{"formula": "OsAl intermetallic", "sg": "Pm-3m, No. 221", "case": "0.2 at.% excess Os", "xc": "PBEsol + transition-state theory with r2SCAN vibrations", "remark": "the same calculation in r2SCAN missed its lab check on diffusion in compounds; a lower path may exist", "Ea of the net-transport (non-tracer) diffusivity of Os at 300 °C [eV]": 3.76, "base-10 logarithm of the net-transport diffusion coefficient of osmium, as distinct from its tracer value, in cm²/s at 100 °C": -57.8, "base-10 logarithm of the net-transport diffusion coefficient of osmium, as distinct from its tracer value, in cm²/s at 300 °C": -40.1, "base-10 logarithm of the net-transport diffusion coefficient of osmium, as distinct from its tracer value, in cm²/s at 400 °C": -35.2}
{"formula": "osmium silicide (OsSi)", "sg": "Pm-3m, No. 221", "case": "0.2 at.% excess Si", "xc": "r2SCAN + transition-state theory with r2SCAN vibrations", "remark": "this method missed its lab check on diffusion in compounds; uses lower magnetic states in which it wasn't relaxed; a lower path may exist", "Ea of the net-transport (non-tracer) diffusivity of Os at 300 °C [eV]": 4.11, "base-10 logarithm of the net-transport diffusion coefficient of osmium, as distinct from its tracer value, in cm²/s at 100 °C": -59.9, "base-10 logarithm of the net-transport diffusion coefficient of osmium, as distinct from its tracer value, in cm²/s at 300 °C": -41.6, "base-10 logarithm of the net-transport diffusion coefficient of osmium, as distinct from its tracer value, in cm²/s at 400 °C": -35.9, "frequency factor D0 for net Os transport (not the tracer value) [cm²/s]": 3e-06, "activation volume describing the pressure dependence of the net-transport, non-tracer diffusivity of Os [atomic volumes]": 0.11}